First-principles data

We ran LDA on Tl₂ZnSiTe₄(100) [I4̄2m] (12.5-Å-thick slab) and found that its CBM depth below vacuum is 4.9 eV.
When a nanosheet of PtSe₂Br₂ [C2/m] (layer count 1) is calculated with optB88-vdW, the CBM depth below vacuum is 5.4 eV.